DFT results

With r²SCAN+U, we obtain for Ca7Cu16NiO32 (P2) a modulus of rigidity of 59 GPa and an E of 154 GPa.

Calculations on MgGeTeO6 (P42nm) with r²SCAN+rVV10 yield a bulk modulus of 203 GPa.